{"formula": "SrLa2Cu6", "sg": "P6/mmm", "case": "(10-10) surface, 6.4 Å film", "xc": "r2SCAN+SOC", "remark": "doubtful: it includes the strain energy of another functional's geometry", "surface energy γ [J/m²]": 1.2}
{"formula": "CaP₄", "sg": "P2₁/c", "case": "(010) surface plane, 10.3 Å film", "xc": "HISS", "remark": "doubtful: it includes the strain energy of another functional's geometry", "surface energy γ [J/m²]": 0.9}
{"formula": "Sc₆ZnBi₂", "sg": "P6̄2m", "case": "(101̄0) surface plane, 20.2 Å film", "xc": "r2SCAN+D3(BJ)-ATM+SOC", "remark": "doubtful: it includes the strain energy of another functional's geometry", "surface energy γ [J/m²]": 1.2}
{"formula": "LaCoBN", "sg": "P4/nmm", "case": "(100) surface plane, 5.5 Å film", "xc": "DFT (PBEsol)", "surface energy γ [J/m²]": 2.0}
{"formula": "UPdSn", "sg": "P6₃/mmc", "case": "(101̄0) surface plane, 4.3 Å film", "xc": "PET-OMat-S (machine-learned potential)", "surface energy γ [J/m²]": 1.0}
{"formula": "SiGe₂N₄", "sg": "P2₁/m", "case": "(010) surface plane, 7.6 Å film", "xc": "PET-OMat-S (machine-learned potential)", "surface energy γ [J/m²]": 2.2}
{"formula": "MgMnCu₂S₄", "sg": "I4̄2m", "case": "(100) surface plane, 13.3 Å film", "xc": "DFT-LDA", "remark": "doubtful: it includes the strain energy of another functional's geometry", "surface energy γ [J/m²]": 1.0}
{"formula": "SrMg5Pd2", "sg": "Immm", "case": "(010) surface, 4.1 Å film", "xc": "DFT (PBEsol)", "surface energy γ [J/m²]": 0.8}
{"formula": "Ti₄VN₄", "sg": "I4/m", "case": "(001) surface plane, 4.2 Å film", "xc": "TM", "remark": "doubtful: it includes the strain energy of another functional's geometry", "surface energy γ [J/m²]": 1.9}
{"formula": "HfGe", "sg": "Cmcm", "case": "(001) surface plane, 9.6 Å film", "xc": "HSE06 hybrid DFT", "remark": "doubtful: it includes the strain energy of another functional's geometry", "surface energy γ [J/m²]": 1.5}
{"formula": "Au", "sg": "R3̄m", "case": "(0001) surface plane, 4.8 Å film", "xc": "EAM (force field)", "surface energy γ [J/m²]": 0.7, "measured": "Au (Fm-3m): mean surface energy = 1.39 J/m² (polycrystal)"}
{"formula": "La₃Bi₂Te", "sg": "P3̄m1", "case": "(112̄0) surface plane, 9.2 Å film", "xc": "MS0", "remark": "doubtful: it includes the strain energy of another functional's geometry", "surface energy γ [J/m²]": 0.9}
{"formula": "SrPd₂Al", "sg": "Pmmn", "case": "(100) surface plane, 8.6 Å film", "xc": "MACE-MPA-0 (machine-learned potential)", "surface energy γ [J/m²]": 0.9}
{"formula": "BaRh₂Sn", "sg": "P6₃/mmc", "case": "(101̄0) surface plane, 3.9 Å film", "xc": "PET-OMAD-S (machine-learned potential)", "surface energy γ [J/m²]": 1.2}
{"formula": "Ga2AlP3", "sg": "Cc", "case": "(010) surface, 11.6 Å film", "xc": "r2SCAN meta-GGA", "surface energy γ [J/m²]": 1.0}
{"formula": "Sc₂RhZn", "sg": "Fm3̄m", "case": "(110) surface plane, 6.9 Å film", "xc": "DFT (PBEsol)", "surface energy γ [J/m²]": 1.5}
{"formula": "TbNi2P2", "sg": "I4/mmm", "case": "(100) surface, 5.7 Å film", "xc": "DFT (PBEsol)", "surface energy γ [J/m²]": 1.8}
{"formula": "LaAuSn", "sg": "F-43m", "case": "(110) surface, 4.9 Å film", "xc": "PET-MAD-S 1.6 (machine-learned potential)", "surface energy γ [J/m²]": 1.0}
{"formula": "Pb₂SnS₃", "sg": "Immm", "case": "(001) surface plane, 18.6 Å film", "xc": "TPSS", "surface energy γ [J/m²]": 0.4}
{"formula": "Ti4Pt5Zn", "sg": "P4/mmm", "case": "(101) surface, 11.1 Å film", "xc": "HSE06 hybrid DFT", "remark": "doubtful: it includes the strain energy of another functional's geometry", "surface energy γ [J/m²]": 2.1}
{"formula": "KTlS", "sg": "P2₁/m", "case": "(100) surface plane, 16.7 Å film", "xc": "r2SCAN meta-GGA", "surface energy γ [J/m²]": 0.2}
{"formula": "LaZrSbO₆", "sg": "P312", "case": "(112̄0) surface plane, 5.4 Å film", "xc": "DFT (PBEsol)", "surface energy γ [J/m²]": 1.1}
{"formula": "W₂Co", "sg": "I4/mcm", "case": "(101) surface plane, 3.7 Å film", "xc": "EAM (force field)", "surface energy γ [J/m²]": 2.7}
{"formula": "Rh₂NiAl", "sg": "Fm3̄m", "case": "(110) surface plane, 6.2 Å film", "xc": "r2SCAN meta-GGA", "surface energy γ [J/m²]": 2.1}
{"formula": "TiVMo2N4", "sg": "P-6m2", "case": "(11-20) surface, 5.6 Å film", "xc": "DFT (PBEsol)", "surface energy γ [J/m²]": 2.9}
{"formula": "TaNb2VC2", "sg": "P3m1", "case": "(11-20) surface, 7.7 Å film", "xc": "rev-vdW-DF2", "remark": "doubtful: it includes the strain energy of another functional's geometry", "surface energy γ [J/m²]": 3.4}
{"formula": "Ir₄CuGa₃", "sg": "I4/mmm", "case": "(100) surface plane, 6.4 Å film", "xc": "HSE06 hybrid DFT", "remark": "doubtful: it includes the strain energy of another functional's geometry", "surface energy γ [J/m²]": 2.0}
{"formula": "TiRu3P2", "sg": "Pmc21", "case": "(010) surface, 20.4 Å film", "xc": "rMS-RPBEl", "remark": "doubtful: it includes the strain energy of another functional's geometry", "surface energy γ [J/m²]": 2.3}
{"formula": "HfAgGe₂", "sg": "P4/nmm", "case": "(100) surface plane, 9.6 Å film", "xc": "HSE06 hybrid DFT", "remark": "doubtful: it includes the strain energy of another functional's geometry", "surface energy γ [J/m²]": 1.6}
{"formula": "Ti₄CO", "sg": "I4₁md", "case": "(110) surface plane, 7.4 Å film", "xc": "HISS", "remark": "doubtful: it includes the strain energy of another functional's geometry", "surface energy γ [J/m²]": 2.9}
{"formula": "MgHgZnS₃", "sg": "Imm2", "case": "(010) surface plane, 8.0 Å film", "xc": "r2SCAN meta-GGA", "surface energy γ [J/m²]": 0.5}
{"formula": "Pb2Ti3O8", "sg": "C2/m", "case": "(110) surface, 5.3 Å film", "xc": "LDA+U", "remark": "doubtful: it includes the strain energy of another functional's geometry", "surface energy γ [J/m²]": 0.9}